{"compound": "4H-SiC", "system": "Ga_Si–B_Si center, 4H polytype, charge -1, spin 1/2, on the hexagonal site of Si and the hexagonal site of Si, about C1 symmetry, nucleus: Ga with 4 C at 1.98 to 2.15 Å, part of the defect, 2.15 Å from the atom with the most spin", "method": "PBEsol on HSE06 geometries", "quadrupole coupling eQVzz/h of ⁶⁹Ga [MHz]": 36.5, "net spin on the atom (in its Voronoi cell) [electrons]": 0.052}
{"compound": "w-AlN", "system": "Mg_Al–Mg_Al center, charge +1, spin 3/2, about C1 symmetry, nucleus: Mg with 4 N at 1.97 to 2.12 Å, part of the defect, 2.09 Å from the atom with the most spin", "method": "r2SCAN on HSE06 geometries", "quadrupole coupling eQVzz/h of ²⁵Mg [MHz]": -16.0, "net spin on the atom (in its Voronoi cell) [electrons]": 0.042}
{"compound": "ferroelectric o-phase (Pca21) ZrO2 (001) layer between two grounded N-terminated ZrN (111) contacts", "system": "8 cation planes thick, rock-salt ZrN strained to fit the film, single domain, polarization counted from cubic fluorite", "method": "PBEsol with a finer k-mesh on r2SCAN+rVV10 geometries", "remark": "the same calculation in r2SCAN+rVV10 missed its lab check; the electrode is strained by up to 6.2%; an electrode reconstructed; an interface reacted; includes any change in the interface's bonding", "change in the electron barrier on polarization switching (pointing away from the electrode minus toward it) [eV]": 0.58}
{"compound": "Mn at the Σ3 (110) twist grain boundary in bcc Mo", "system": "substituting for Mo, 4.75 solute atoms per nm²", "method": "DFT-PBEsol", "magnetic moment of the Mn solute [μB]": 2.26}
{"compound": "CH3CHC on the Al-terminated (10-11) surface of Ni2Al3", "method": "RPBE//rev-vdW-DF2", "remark": "the same calculation in rev-vdW-DF2 missed its lab check", "formation energy (against CH4(g) and H2(g)) [eV]": 3.03}
{"compound": "LaAlO3 in non-crystalline form", "system": "reaction La-O + HCl → La-Cl + H-O of one molecule with one La-O bond, at one 2.67 Å bond picked as typical, with the attacked La bonded to 7 O, and the leaving O to 1 Al and 3 La at angles of 100°, 102° and 103° to the bond", "method": "r2SCAN+rVV10", "remark": "this method missed its lab check on reaction energies; a learned potential made the glass; other bonds change too; the search is unsure in glasses with a metal; the molecule falls apart with no barrier; includes a lasting rearrangement of the glass", "reaction energy (from the free gas and the empty glass, negative if favourable) [eV]": 0.52}
{"compound": "clean β-Si3N4(10-10) slab", "system": "Cl atom (in ClH2Si; bonded to Si) of reacted SiH2Cl2 (split into ClH2Si (on N) and Cl (on Si)), coverage 0.76 per nm²", "method": "r2SCAN on r2SCAN+rVV10 geometries", "remark": "other products may be lower", "Bader charge of Cl (ground state) [e]": -0.77, "Bader charge of Cl (with the core hole, counting its charge) [e]": 0.02, "adsorbate's gain of Bader electrons with the core hole (which overstates the charge transfer)": 0.14}
{"compound": "α-cristobalite SiO2(101) with 4.9 single silanols per nm²", "system": "band of the Si-O stretch of OH bonded to Si (the lower in wavenumber of 2 such; 2 modes per cell) at the reacting site after the step O-H* + Mo(NMe2)4 → O-Mo(NMe2)3* + HNMe2, 1.6 nm² cell", "method": "DFT-PBEsol", "remark": "such values missed their lab check in r2SCAN+rVV10; the product may have lower forms", "harmonic wavenumber (intensity-weighted mean) [cm-1]": 891}